Calculated properties

Crystal, Space group, Theory, Result
KBaNbSe4, No. 11, r2SCAN+rVV10 shifted to the HSE06 gap, n_∞ 2.37; electronic part of the relative permittivity (ε_el) 5.62; RI at 589 nm 2.61; long-wavelength Δn 0.084; birefringence at 589 nm 0.137; threshold energy for direct absorption of 1 per micrometer 2.75 eV
ordered TlI0.5Cl0.5, No. 160, r2SCAN+rVV10 shifted to the HSE06 gap, n_∞ 2.27; electronic part of the relative permittivity (ε_el) 5.14; RI at 589 nm 2.42; long-wavelength Δn 0.115; birefringence at 589 nm 0.151; Abbe number (ν_d) 11